Hg2SSe in P3m1 by PET-MAD-S 1.6 (machine-learned potential) → lowest q = 0 optical phonon frequency ν<sub>opt</sub> (minus sign if imaginary) 21.22 cm⁻¹